Simulation summary

| crystal | space group | case | method | remark | result |
|---|---|---|---|---|---|
| fluorite-type AuIn2 | - | In-site Bi, substitution level 1/16 | SevenNet-0 (machine-learned potential) | - | substitution energy 0.36 eV |
| Au2 Cr1 Pd1 | P4/mmm | - | PBEsol+DMFT | - | largest lasting moment of a d shell in the paramagnet 4.433 μB; largest instantaneous moment of a d shell 4.503 μB |
| Br1 O4 Rb1 | Pnma | neutral O vacancy (site 1 of 3), calculated in a cell of 48 atoms | DFT-HSE06 | - | calculated widest gap near the Fermi level 5.077 eV; calculated gap between filled and empty levels 5.077 eV |
| F6 Li2 V1 | P42/mnm | Li-site Pb, substitution level 1/8 | PBE0 | doubtful | calculated widest gap near the Fermi level 2.109 eV |
| Ba4BiI5 | Immm | neutral Ba vacancy (6-fold site), 30-atom cell | mTASK | - | net spin moment of the cell 2 μB; largest spin moment on one atom 0.374 μB |
| NiAuSn3 | P21/c | (100) surface, 13.1 Å film | N12 | - | work function 4.08 eV |
| In1 Ti2 | I4/mmm | In-site Pb, substitution level 1/9 | DFT-r2SCAN | - | substitution energy 0.29 eV |
| Ba2OsInO6 | Fm-3m | Sr substituting for Ba, 1 in 8 | SCAN0 | not the ground state | calculated widest gap near the Fermi level 3.507 eV; calculated gap between filled and empty levels 3.507 eV; net spin moment of the cell 12 μB; largest spin moment on one atom 2.212 μB |
| TaNb3C2 | Pmn21 | (010) surface, 10.9 Å film | SG4 | - | density of states within about 0.2 eV of the Fermi level 0.670 states/eV per atom |
| PtCo3Rh2Al6 | Amm2 | - | DFT-r2SCAN | doubtful | net magnetic moment 0.19 μB/atom |
| HfZr2TiN2 | Amm2 | C substituting for N (next to 2 Hf, 2 Ti and 2 Zr), 1 in 8 | DFT-r2SCAN | - | lattice constant a 3.236 Å; lattice constant b 7.689 Å; lattice constant c 7.275 Å; mean distance from the doped site to its 6 nearest neighbours 2.237 Å; change in volume per atom 0.726 % |
| Au2 Co1 Cu1 Sn4 | P2/m | Cu-site Cd, substitution level 1/4 | r²SCAN+rVV10 | - | density of states within about 0.4 eV of the Fermi level 0.459 states/eV per atom |